Calculated properties

monoclinic RhCoCsS3 [P21/m]; r2SCAN; electron effective mass along a direction 3° from [001]: 2.2 m_0; electron effective mass along the b axis: 6.2 m_0; electron eff. mass (3° off the (100) normal): 18 m_0
trigonal SbS2O8 [P-3m1]; r2SCAN+rVV10; L* value: 49; colour parameter a*: -22; CIELAB b*: 31; metric chroma C*_ab: 38
orthorhombic AuSc4SbO [Cmcm]; r2SCAN; ω_p: 1.61 eV; Fermi velocity v_F (rms): 2.38 ×10⁵ m/s; ρ·λ: 47.1 ×10⁻¹⁶ Ω m²; minimum plasma frequency: 1.09 eV; maximum plasma energy ħω_p: 1.88 eV; electrical resistivity times electron mean free path (ρ·λ) for transport along the best axis: 35.8 ×10⁻¹⁶ Ω m²
tetragonal FrAlN4H8 [P4/n]; r2SCAN+rVV10 shifted to the HSE06 gap; long-wavelength refractive index: 1.68; ε_∞: 2.83; real part of the complex refractive index at 589 nm: 1.71; birefringence Δn at long wavelengths: 0.025; birefringence Δn at 589 nm: 0.030; Abbe number V_d: 43
SrCaMg2Sn2 [P3m1]; r2SCAN; solar absorptivity of the opaque material: 49 %; daylight transmission at 10 nm thickness: 15 %; spectral width of the indefinite-permittivity range: 0.00 eV; mean ε2 over 800–2500 nm (interband only, no Drude term): 3.6
monoclinic Sn2ZnSr2 [C2/m]; r2SCAN; average QTAIM charge of Sr: 1.34 e; average QTAIM charge of Zn: -0.27 e; average QTAIM charge of Sn: -1.20 e
triclinic W2O13P3 [P-1]; r2SCAN+U shifted to the HSE06 gap; long-wavelength refractive index: 1.83; ε_∞: 3.34; real part of the complex refractive index at 589 nm: 1.93; birefringence Δn at long wavelengths: 0.129; birefringence Δn at 589 nm: 0.182; absorption threshold for vertical transitions at α = 1 μm⁻¹: 2.15 eV
FeRhPdCu [F-43m]; r2SCAN; Fermi-level DOS projected onto Fe 3d orbitals (per eV per Fe atom): 0.24; Fermi-level DOS projected onto Rh 4d orbitals (per eV per Rh atom): 0.37; Fermi-level DOS projected onto Pd 4d orbitals (per eV per Pd atom): 0.14; Fermi-level DOS projected onto Cu 3d orbitals (per eV per Cu atom): 0.14